First-principles data

DFT-r2SCAN gives Ge impurity at the Σ9 (221)[1-10] symmetric tilt grain boundary in face-centered cubic Cu (solute on the Cu site 0.5 Å away from the interface plane, boundary area of 0.77 nm² per solute atom) (remark: this method missed its lab check) a dopant or impurity segregation energy, bulk Cu substitutional site as zero (negative if trapped) of -0.25 eV.